{"compound": "Ga2Al2Ge4TeSe3", "space_group": "P2/m", "system": "(001) surface", "method": "band alignment (HSE06, as a correction to r2SCAN+rVV10)", "limiting carrier injection barrier from rutile TiO2 (HSE06) [eV]": -3.41, "energy barrier for hole transfer from rutile-phase TiO2 calculated with HSE06 [eV]": -3.41, "ΔEc vs rutile TiO2 (HSE06, most stable face) [eV]": 1.32}
{"compound": "Ba2CaTe3", "space_group": "No. 164", "method": "r2SCAN+rVV10", "crystallographic density Dx [g/cm3]": 4.92, "ΔE vs. competing phases [meV/atom]": 24, "cohesive energy per atom [eV atom⁻¹]": 4.39}